Q: What does r2SCAN + T-matrix and Boltzmann transport give for Zn on Si's site in 4H-SiC in P63mc (4H polytype, hexagonal (h) Si site, neutral, 2 unpaired electrons, averaged over directions) (remark: this method missed its lab check; leaves out scattering by the defect's spin or reorientation; rough, as its electronic state depends on the k-points)?
A: The critical defect concentration for a 10% drop in κL at 300 K is 2.2e+18 per cm³ and the critical defect concentration for a 50% drop in κL at 300 K is 5.3e+19 per cm³.